First-principles data

Within HSE06 on r2SCAN geometries, an O atom (bonded to 3 In and 1 Zn; 3.80 Å from the defect) at an O vacancy holding one H (charge -1; as H on metal; the missing O was bonded to 4 In; nearest metals In at 1.9 Å, In at 2.0 Å, In at 2.5 Å, In at 2.7 Å and Ga at 3.6 Å) in amorphous InGaZnO4 of low density (5.53 g/cm³) (remark: such values missed their lab check; a learned potential made the glass; metals trap two of the electrons, and in HSE06 such forms are almost never as stable as charge +1; includes a lasting rearrangement of the glass) is found to have a C_Q(¹⁷O) of -1.47 MHz.